Crystal, Space group, Case, Functional, Electron affinity χ [eV]
Mg2HgS3, Fdd2, "(010) surface, 12.1 Å film", optB88-vdW, 4.5
strontium pyrophosphate, "C2/m, #12", "(1 1 0)-oriented surface, film 11.4 angstroms in thickness", r²SCAN, 0.8
CsAsH2, "Cm, #8", "(0 1 0)-oriented surface, film 5.9 angstroms in thickness", HSE06, 1.3
YInI6, -, "neutral I vacancy in a sheet, 32-atom cell", HSE12s, 4.7
GaAlSe3, -, sheet, r²SCAN, 4.3
Sn3TeSe8, -, 2D sheet, r²SCAN, 5.2
Ba4SbBr5, "C2/m, #12", "(0 1 0)-oriented surface, film 7.4 angstroms in thickness", HSE06, 2.0
strontium selenite, "Pnma, #62", "(1 0 0)-oriented surface, film 18.7 angstroms in thickness", vdW-DF-cx, 1.4
CaZnSn, "F-43m, #216", "(1 1 0)-oriented surface, film 7.0 angstroms in thickness", HSE06, 3.6
TiGeO4, "I-4m2, #119", "(1 0 0)-oriented surface, film 5.6 angstroms in thickness", HSE06, 3.8
YNbN2O, "Pmc2_1, #26", "(0 1 0)-oriented surface, film 6.2 angstroms in thickness", PBEsol, 4.0
CsAlSe2, "Ama2, #40", "(1 1 0)-oriented surface, film 8.3 angstroms in thickness", HSE06, 2.4
NaGeP, "P6_3mc, #186", "(11-20)-oriented surface, film 3.6 angstroms in thickness", r²SCAN, 2.6
Pb3Sn2SeTe4, "I4/mmm, #139", "(1 1 0)-oriented surface, film 12.6 angstroms in thickness", HSE06, 3.5
Rb2AgNbS4, "Fddd, #70", "(0 1 0)-oriented surface, film 10.1 angstroms in thickness", PBEsol, 3.5
sodium copper trifluoride, "Pnma, #62", "(0 0 1)-oriented surface, film 5.4 angstroms in thickness", HSE06, 3.7